DFT results

PdMgSr$_3$O$_6$ in R$\bar{3}$c was studied in r2SCAN, where its Pd 4d orbital occupancy per atom equals 7.9, its mean energy of the filled palladium 4d states measured from the valence band edge equals -3.58 eV, its O 2p orbital occupancy per atom equals 5.2 and its mean energy of the filled oxygen 2p states measured from the valence band edge equals -1.88 eV.

InPt$_6$W in P4/mmm was studied in r2SCAN, where its W 5d orbital occupancy per atom equals 4.7, its occupied W 5d band center relative to the Fermi level equals -4.20 eV, its Pt 5d orbital occupancy per atom equals 9.0, its occupied Pt 5d band center relative to the Fermi level equals -4.02 eV, its In 5s orbital occupancy per atom equals 1.2 and its occupied In 5s band center relative to the Fermi level equals -6.98 eV.